First-principles data

Q: What does r²SCAN+D3(BJ) give for IO₂F (iodyl fluoride) [Cc] (under biaxial strain of +2% in the (010) plane) (remark: doubtful: it relaxed to a cell whose proportions differ from the given one's by over 8%)?
A: The volume per atom is 15.9 Å³ per atom.

Q: What does r²SCAN give for ordered Ru₅Si₀.₅Ge₀.₅ [C2/m]?
A: The formation energy is 0.05 eV per atom.

Task: estimate the MACE-MPA-0 (machine-learned potential) result for Ru₂AlSi₂ [P3̄m1] (remark: without LO-TO splitting).
Answer: highest Γ-point phonon frequency 344 cm⁻¹

Q: What does AM05 give for rutile tungsten dioxide [P4₂/mnm]?
A: The D(E) averaged from about 0.4 eV below to about 0.4 eV above EF is 0.269 states/eV per atom.

Q: What does PBEsol+DMFT give for Zr₂TiS₃H₃Br₃ [Cm]?
A: The max. long-lived d moment (PM state) is 0.059 Bohr magnetons and the max. instantaneous d moment is 1.488 Bohr magnetons.

Task: estimate the mBJ result for ScGaCO [R-3m].
Answer: hole conductivity effective mass (directional harmonic mean) 0.355 m₀

Q: What does LDA give for V₄CrMn [P4/mmm]?
A: The formation energy is -0.17 eV per atom.

Task: estimate the PBEsol+D3(BJ) result for Cs2Li2MgZnS4 [C222].
Answer: me* 0.38 m₀

Task: estimate the r²SCAN result for TaCu [P4/nmm].
Answer: theoretical bandgap energy 0.00 eV

Q: What does r²SCAN give for Ba₂RuBO₆ [Fm3̄m] (remark: not the ground state)?
A: The volume per atom is 11.4 Å³ per atom.

Task: estimate the PET-MAD-S 1.6 (machine-learned potential) result for CSi9 [R3m].
Answer: second-order elastic constant C44 58.51 GPa, VRH Poisson's ratio 0.246, empirically estimated Vickers hardness 9.154 GPa, longitudinal wave velocity of the polycrystalline aggregate 8.613 km s⁻¹, transverse acoustic velocity vT in polycrystalline form 5.000 km s⁻¹ and Debye temperature from elastic constants 628.8 K

Q: What does GGA-PBEsol give for NbCoRuSi₂ [I4̄m2]?
A: The D(E) averaged from about 0.2 eV below to about 0.2 eV above EF is 0.621 states/eV per atom, the modulus of rigidity (Hill average) is 88.78 GPa, the VRH Young's modulus is 234.7 GPa, the second-order elastic constant C11 is 316.6 GPa, the second-order elastic constant C12 is 152.5 GPa and the second-order elastic constant C13 is 172.2 GPa.

Q: What does r²SCAN+SOC give for Al₃P₂Sb [P4̄m2]?
A: The formation energy is -0.53 eV per atom.

Task: estimate the r²SCAN result for ZrRhPt [P6₃/mmc].
Answer: intrinsic resistivity at 300 K 39.1 μΩ cm

Q: What does HSE give for BaRh [P6₃/mmc]?
A: The second-order elastic constant C13 is 30.48 GPa, the second-order elastic constant C33 is 155.9 GPa, the second-order elastic constant C44 is 8.84 GPa, the VRH Poisson's ratio is 0.351, the longitudinal wave velocity of the polycrystalline aggregate is 3.235 km s⁻¹ and the transverse acoustic velocity vT in polycrystalline form is 1.551 km s⁻¹.

Task: estimate the r²SCAN result for LiCo₂P₂ [I4/mmm].
Answer: formation energy -0.63 eV per atom

Q: What does MACE-MPA-0+D3(BJ) (machine-learned potential) give for C2HgN2S2 [P21/c]?
A: The minimum optical phonon frequency ω_min at the Γ point (imaginary modes negative) is 22.99 cm⁻¹.

Task: estimate the HSE result for ordered In₀.₅Ga₀.₂₅Al₀.₂₅P₀.₇₅Sb₀.₂₅ [Cm].
Answer: theoretical bandgap energy 0.92 eV

Task: estimate the HSE result for full-Heusler MnCo₂Sn (ε_[110] = +1.5%, uniaxial) (remark: doubtful; without LO-TO splitting).
Answer: highest Γ-point phonon frequency 230 cm⁻¹

Q: What does r²SCAN give for YLaIrZn [F4̄3m]?
A: The electron-phonon coupling strength λ is 0.498 and the 300 K electron mean free path is 5.252 nm.

Task: estimate the TPSS result for ScAgS2 [P3m1].
Answer: theoretical lowest direct band-gap energy E_dir 2.008 eV

Task: estimate the r²SCAN result for K₂BaSnI₆ [R3] (ε_[112̄0] = +0.8%, uniaxial).
Answer: strain energy Es 0.093 meV per atom and σ_uniaxial (tensile > 0) 0.078 GPa

Q: What does GGA-PBEsol give for ordered Ba₀.₂₅Sr₀.₂₅Ca₀.₅O [P4/mmm]?
A: The formation energy is -2.73 eV per atom.

Task: estimate the GGA-PBEsol result for BaMgAsBr [P4/nmm].
Answer: volume per atom 28.3 Å³ per atom

Task: estimate the GGA-PBEsol result for InGa₅Sb₆ [P4̄m2] (remark: without LO-TO splitting).
Answer: highest Γ-point phonon frequency 220 cm⁻¹

Q: What does MACE-MPA-0 (machine-learned potential) give for NaBaSF [P4/nmm] (ε_[001] = +2.4%, uniaxial)?
A: The strain energy Es is 2.018 meV per atom and the σ_uniaxial (tensile > 0) is 1.185 GPa.

Task: estimate the r²SCAN result for CaAg₄Au [R3m].
Answer: mass per unit volume 9.324 g/cm^3, mean nearest-neighbour distance 2.906 Å, unit-cell edge length a 5.515 Å, lattice constant c 13.56 Å, average distance d_avg from Au to the 6 nearest atoms 2.764 Å and average distance d_avg from Ag to the 6 nearest atoms 2.876 Å

Q: What does optB86b-vdW give for K₃AuC₄N₄ [R3c] (remark: doubtful: it includes the strain energy of another functional's geometry)?
A: The formation energy is -0.23 eV per atom.

Task: estimate the PBEsol+DMFT result for LuZrPd₂Sb₂ [P3̄m1].
Answer: max. long-lived d moment (PM state) 0.003 Bohr magnetons, max. instantaneous d moment 0.706 Bohr magnetons and quasiparticle mass renormalisation 1.008

Q: What does rVV10 give for SiSTe [P2₁/c]?
A: The formation energy is -0.35 eV per atom.

Q: What does WC give for Ag3NbSe3Te [R3m]?
A: The hole conductivity effective mass (directional harmonic mean) is 0.596 m₀.

Q: What does mBEEF give for MgCu₂S₂ [P3̄m1]?
A: The theoretical lowest direct band-gap energy E_dir is 1.746 eV.